Computed values

[HSE06+D3] hexagonal vanadium(II) selenide (VSe) [P6_3/mmc, No. 194]: computed VBM–CBM gap = 2.56 eV